[TASK on r2SCAN+rVV10 geometries] 2H-phase WSe₂ (P63/mmc) with 12.5% substitution of Ti for W (dopant density 2.0×10²¹ cm⁻³), bulk layered host at its undoped r2SCAN+rVV10 lattice constants, regularly spaced neutral dopants, without spin-orbit effects (remark: not checked against measurements; its carriers are neither clearly free nor bound): energy of the conduction valley at 0.25 along K→H above the CBM, undoped host = 0.096 eV, Δ(E_valley − E_CBM) on doping for the conduction valley at fraction 0.25 from K toward H = 0.012 eV, depth of the valence valley at K below the valence band edge in the undoped host = 0.222 eV
[TASK on r2SCAN+rVV10 geometries] WS₂ (2H polytype, P63/mmc) containing 3.7×10²⁰ I atoms per cm³ on 1% of its S lattice sites, bulk layered host at its undoped r2SCAN+rVV10 lattice constants, regularly spaced neutral dopants, without spin-orbit effects (remark: not checked against measurements; its carriers are neither clearly free nor bound): energy of the conduction valley at 0.25 along K→H above the CBM, undoped host = 0.022 eV